DFT results

Crystal & Space group & Functional & L* & Colour parameter a* & b* & C* \\
\hline
rhombohedral NiS & - & DFT (r2SCAN) & 79 & 0.00 & 3 & 3 \\
cubic PdRh$_{2}$S$_{4}$ & No. 227 & DFT (r2SCAN) & 72 & 6 & -4 & 7 \\
tetragonal Ni$_{5}$GeSe$_{2}$ & No. 139 & r2SCAN+rVV10 & 83 & -1 & 5 & 5 \\
orthorhombic Au$_{2}$GaBi & No. 59 & DFT (r2SCAN) & 90 & 0.00 & 4 & 4 \\
monoclinic HfZr$_{5}$Rh$_{6}$ & No. 12 & DFT (r2SCAN) & 77 & 0.00 & 7 & 7 \\
tetragonal CeAgAsO & No. 129 & DFT (r2SCAN) & 68 & 18 & 39 & 43 \\
orthorhombic LaMg$_{3}$Ga$_{2}$ & No. 71 & DFT (r2SCAN) & 83 & -2 & 0.00 & 2 \\
hexagonal PtCuZn$_{3}$Sn$_{2}$ & No. 194 & DFT (r2SCAN) & 86 & 0.00 & 1 & 1 \\
La2Pd2GeBi & P-6m2 & DFT (r2SCAN) & 66 & 6 & -3 & 7 \\
rhombohedral CaYIn$_{4}$O$_{8}$ & No. 160 & DFT (r2SCAN) & 25 & 12 & -13 & 18 \\
trigonal InZrSe$_{2}$ & No. 164 & r2SCAN+rVV10 & 69 & -8 & 6 & 10 \\
orthorhombic YAg$_{6}$Sn$_{6}$ & No. 71 & DFT (r2SCAN) & 86 & 0.00 & 2 & 2 \\
hexagonal Ta$_{2}$V$_{3}$Si & No. 194 & DFT (r2SCAN) & 81 & 3 & 1 & 3 \\
tetragonal FeNiRh$_{2}$ & No. 123 & DFT (r2SCAN) & 87 & 0.00 & 1 & 1 \\
rhombohedral CaRh$_{4}$O$_{8}$ & No. 166 & DFT (r2SCAN) & 52 & -3 & -11 & 12 \\
Sr2LaRh4Sn3 & P-4m2 & DFT (r2SCAN) & 75 & -4 & 0.00 & 4 \\
Fe4RhPd4 & I4/mmm & DFT (r2SCAN) & 85 & 0.00 & 1 & 1 \\
Y4Ni3Zn & Pmm2 & DFT (r2SCAN) & 80 & 0.00 & 2 & 2 \\
trigonal FeAuSn$_{2}$ & No. 164 & DFT (r2SCAN) & 84 & 1 & 1 & 1 \\
Sc2PtCuAl4 & Amm2 & DFT (r2SCAN) & 79 & 0.00 & 5 & 5 \\
orthorhombic Sr$_{2}$PtRhN$_{2}$ & No. 47 & DFT (r2SCAN) & 66 & 12 & -2 & 12 \\
cubic Zr$_{4}$O & No. 221 & DFT (r2SCAN) & 83 & 0.00 & 1 & 1 \\
tetragonal CaLa$_{2}$SbN & No. 123 & r2SCAN+rVV10 & 46 & 14 & -22 & 26 \\
tetragonal Ni$_{4}$Cu$_{3}$Si & No. 139 & DFT (r2SCAN) & 82 & 0.00 & 6 & 6 \\